Calculated properties

compound; space group; functional; result
palladium mercury arsenide Pd5HgAs; P4/mmm; r2SCAN; "electrons per atom (filled shells, Pd 4d) 9.3; band centre from the Fermi level (filled shells, Pd 4d) -2.55 eV; electrons per atom (filled shells, Hg 5d) 9.9; band centre from the Fermi level (filled shells, Hg 5d) -7.21 eV; electrons per atom (filled shells, As 4s) 1.6; band centre from the Fermi level (filled shells, As 4s) -12.19 eV"
intermetallic Nb5VRu4; C2/m; r2SCAN; "electrons per atom (filled shells, Nb 4d) 4.1; band centre from the Fermi level (filled shells, Nb 4d) -2.97 eV; electrons per atom (filled shells, V 3d) 3.7; band centre from the Fermi level (filled shells, V 3d) -2.07 eV; electrons per atom (filled shells, Ru 4d) 7.2; band centre from the Fermi level (filled shells, Ru 4d) -3.31 eV"
Pt9InAl2; P4/mmm; r2SCAN; "electrons per atom (filled shells, Al 3p) 2.1; band centre from the Fermi level (filled shells, Al 3p) -5.03 eV"
BaPbGa4O8; Imm2; r2SCAN; "electrons per atom (filled shells, Ba 5p) 5.9; band centre from the valence band top (filled shells, Ba 5p) -11.17 eV; electrons per atom (filled shells, Pb 6s) 1.8; band centre from the valence band top (filled shells, Pb 6s) -5.12 eV; electrons per atom (filled shells, Pb 6p) 0.9; band centre from the valence band top (filled shells, Pb 6p) -2.82 eV"
intermetallic Y3Ru2Au; P4/mmm; r2SCAN; "electrons per atom (filled shells, Y 4d) 2.1; band centre from the Fermi level (filled shells, Y 4d) -2.05 eV; electrons per atom (filled shells, Ru 4d) 7.5; band centre from the Fermi level (filled shells, Ru 4d) -1.66 eV; electrons per atom (filled shells, Au 5d) 9.6; band centre from the Fermi level (filled shells, Au 5d) -5.11 eV"
C16H14FeN2O4S; P-1; r2SCAN+rVV10; "electrons per atom (filled shells, N 2p) 3.6; band centre from the valence band top (filled shells, N 2p) -5.56 eV; electrons per atom (filled shells, H 1s) 0.6; band centre from the valence band top (filled shells, H 1s) -6.19 eV; electrons per atom (filled shells, Fe 3d) 6.8; band centre from the valence band top (filled shells, Fe 3d) -1.77 eV"
Zr8Sn2C3N3; P-3m1; r2SCAN; "electrons per atom (filled shells, Zr 4d) 2.8; band centre from the Fermi level (filled shells, Zr 4d) -3.40 eV; electrons per atom (filled shells, Sn 5s) 1.4; band centre from the Fermi level (filled shells, Sn 5s) -7.85 eV; electrons per atom (filled shells, Sn 5p) 2.8; band centre from the Fermi level (filled shells, Sn 5p) -3.32 eV"
AlPNCl5; P-1; r2SCAN+rVV10; "electrons per atom (filled shells, Al 3p) 0.9; band centre from the valence band top (filled shells, Al 3p) -2.62 eV; electrons per atom (filled shells, P 3p) 1.5; band centre from the valence band top (filled shells, P 3p) -5.57 eV; electrons per atom (filled shells, N 2p) 4.5; band centre from the valence band top (filled shells, N 2p) -2.73 eV"
C14H32CaN10O16; P-1; r2SCAN+rVV10; "electrons per atom (filled shells, H 1s) 0.5; band centre from the valence band top (filled shells, H 1s) -6.89 eV"
Sc2CoAs; P21/m; r2SCAN; "electrons per atom (filled shells, As 4p) 4.1; band centre from the Fermi level (filled shells, As 4p) -3.87 eV"
LaMgPt2Si2; P-3m1; r2SCAN; "electrons per atom (filled shells, Si 3p) 3.1; band centre from the Fermi level (filled shells, Si 3p) -3.51 eV"
ordered RuTe1.5Se0.5; Pm; r2SCAN+rVV10; "electrons per atom (filled shells, Ru 4d) 7.3; band centre from the Fermi level (filled shells, Ru 4d) -3.13 eV; electrons per atom (filled shells, Te 5s) 1.8; band centre from the Fermi level (filled shells, Te 5s) -12.15 eV; electrons per atom (filled shells, Te 5p) 4.0; band centre from the Fermi level (filled shells, Te 5p) -3.96 eV"
intermetallic La2PdSn2; C2/m; r2SCAN; "electrons per atom (filled shells, La 5d) 2.1; band centre from the Fermi level (filled shells, La 5d) -2.04 eV; electrons per atom (filled shells, La 4f) 0.1; band centre from the Fermi level (filled shells, La 4f) -1.52 eV; electrons per atom (filled shells, Pd 4d) 9.3; band centre from the Fermi level (filled shells, Pd 4d) -3.08 eV"
scandium rhodium silicide ScRh4Si2; Pnma; r2SCAN; "electrons per atom (filled shells, Sc 3d) 1.7; band centre from the Fermi level (filled shells, Sc 3d) -2.73 eV; electrons per atom (filled shells, Rh 4d) 8.4; band centre from the Fermi level (filled shells, Rh 4d) -3.00 eV; electrons per atom (filled shells, Si 3p) 2.7; band centre from the Fermi level (filled shells, Si 3p) -4.51 eV"
scandium tin antimonide Sc10Sn3Sb3; P-62m; r2SCAN; "electrons per atom (filled shells, Sc 3d) 1.9; band centre from the Fermi level (filled shells, Sc 3d) -1.60 eV; electrons per atom (filled shells, Sn 5s) 1.4; band centre from the Fermi level (filled shells, Sn 5s) -7.84 eV; electrons per atom (filled shells, Sn 5p) 3.4; band centre from the Fermi level (filled shells, Sn 5p) -2.48 eV"
CaSnSeS; Pmm2; r2SCAN+rVV10; "electrons per atom (filled shells, Sn 5s) 1.9; band centre from the valence band top (filled shells, Sn 5s) -6.45 eV; electrons per atom (filled shells, Sn 5p) 1.8; electrons per atom (filled shells, Se 4p) 5.1; band centre from the valence band top (filled shells, Se 4p) -3.77 eV; electrons per atom (filled shells, S 3p) 4.9"
SrFeGaP; P4/nmm; r2SCAN; "electrons per atom (filled shells, Fe 3d) 6.8; band centre from the Fermi level (filled shells, Fe 3d) -2.89 eV; electrons per atom (filled shells, Ga 4s) 1.3; band centre from the Fermi level (filled shells, Ga 4s) -5.81 eV; electrons per atom (filled shells, Ga 4p) 2.2; band centre from the Fermi level (filled shells, Ga 4p) -2.61 eV"
nickel manganese nitride NiMn2N2; C2/m; r2SCAN; "electrons per atom (filled shells, Ni 3d) 8.7; band centre from the Fermi level (filled shells, Ni 3d) -1.88 eV; electrons per atom (filled shells, Mn 3d) 5.4; band centre from the Fermi level (filled shells, Mn 3d) -3.13 eV; electrons per atom (filled shells, N 2p) 4.3; band centre from the Fermi level (filled shells, N 2p) -5.63 eV"
palladium platinum antimonide Pd9Pt2Sb; P4/mmm; r2SCAN; "electrons per atom (filled shells, Sb 5p) 3.0; band centre from the Fermi level (filled shells, Sb 5p) -4.97 eV"
magnesium platinum silicide MgPt2Si; Cmcm; r2SCAN; "electrons per atom (filled shells, Pt 5d) 9.1; band centre from the Fermi level (filled shells, Pt 5d) -3.99 eV; electrons per atom (filled shells, Si 3p) 3.0; band centre from the Fermi level (filled shells, Si 3p) -5.08 eV"
SrP8N14; Cmcm; r2SCAN; "electrons per atom (filled shells, P 3p) 1.5; band centre from the valence band top (filled shells, P 3p) -7.12 eV; electrons per atom (filled shells, N 2p) 4.4; band centre from the valence band top (filled shells, N 2p) -3.75 eV"
C4H8O2S2; P21/c; r2SCAN+rVV10; "electrons per atom (filled shells, S 3p) 2.8; band centre from the valence band top (filled shells, S 3p) -4.50 eV"
barium cerium manganese oxide Ba4CeMn3O12; R-3m; r2SCAN+U; "electrons per atom (filled shells, Ba 5p) 5.9; band centre from the valence band top (filled shells, Ba 5p) -10.71 eV; electrons per atom (filled shells, Ce 5d) 1.7; band centre from the valence band top (filled shells, Ce 5d) -2.79 eV; electrons per atom (filled shells, Ce 4f) 0.9; band centre from the valence band top (filled shells, Ce 4f) -1.45 eV"
magnesium nickel phosphide MgNi5P; P4/mmm; r2SCAN; "electrons per atom (filled shells, Ni 3d) 8.9; band centre from the Fermi level (filled shells, Ni 3d) -1.74 eV; electrons per atom (filled shells, P 3p) 3.8; band centre from the Fermi level (filled shells, P 3p) -5.53 eV"
C5H6CoO4; P2/c; r2SCAN+rVV10; "electrons per atom (filled shells, Co 3d) 7.2; band centre from the valence band top (filled shells, Co 3d) -1.78 eV; electrons per atom (filled shells, H 1s) 0.7; band centre from the valence band top (filled shells, H 1s) -5.55 eV; electrons per atom (filled shells, C 2p) 2.5; band centre from the valence band top (filled shells, C 2p) -5.81 eV"
intermetallic YZr5; Amm2; r2SCAN; "electrons per atom (filled shells, Y 4d) 2.2; band centre from the Fermi level (filled shells, Y 4d) -1.32 eV; electrons per atom (filled shells, Zr 4d) 3.1; band centre from the Fermi level (filled shells, Zr 4d) -1.36 eV"
intermetallic NbWIr6; P4/mmm; r2SCAN; "electrons per atom (filled shells, Nb 4d) 4.1; band centre from the Fermi level (filled shells, Nb 4d) -4.06 eV; electrons per atom (filled shells, W 5d) 4.8; band centre from the Fermi level (filled shells, W 5d) -4.31 eV; electrons per atom (filled shells, Ir 5d) 7.9; band centre from the Fermi level (filled shells, Ir 5d) -3.99 eV"
tungsten aluminum silicide W6AlSi; Pm-3; r2SCAN; "electrons per atom (filled shells, W 5d) 5.1; band centre from the Fermi level (filled shells, W 5d) -3.27 eV; electrons per atom (filled shells, Al 3p) 2.4; band centre from the Fermi level (filled shells, Al 3p) -4.07 eV; electrons per atom (filled shells, Si 3p) 2.9; band centre from the Fermi level (filled shells, Si 3p) -4.87 eV"
C15H11NO4; P-1; r2SCAN+rVV10; "electrons per atom (filled shells, C 2p) 2.7; band centre from the valence band top (filled shells, C 2p) -5.25 eV; electrons per atom (filled shells, H 1s) 0.7; band centre from the valence band top (filled shells, H 1s) -6.06 eV; electrons per atom (filled shells, O 2p) 4.6; band centre from the valence band top (filled shells, O 2p) -4.36 eV"
zirconium iron silicide Zr2FeSi2; Immm; r2SCAN; "electrons per atom (filled shells, Zr 4d) 3.2; band centre from the Fermi level (filled shells, Zr 4d) -2.03 eV; electrons per atom (filled shells, Fe 3d) 6.8; band centre from the Fermi level (filled shells, Fe 3d) -2.45 eV; electrons per atom (filled shells, Si 3p) 3.0; band centre from the Fermi level (filled shells, Si 3p) -3.42 eV"
lanthanum magnesium palladium silicide LaMgPd2Si2; P-3m1; r2SCAN; "electrons per atom (filled shells, Si 3p) 3.1; band centre from the Fermi level (filled shells, Si 3p) -2.92 eV"
potassium europium vanadium selenide KEuVSe4; P21/m; r2SCAN+rVV10; "electrons per atom (filled shells, K 3p) 6.0; band centre from the valence band top (filled shells, K 3p) -14.29 eV; electrons per atom (filled shells, Eu 5d) 1.5; electrons per atom (filled shells, Eu 4f) 6.8; band centre from the valence band top (filled shells, Eu 4f) -0.18 eV; electrons per atom (filled shells, V 3d) 3.8"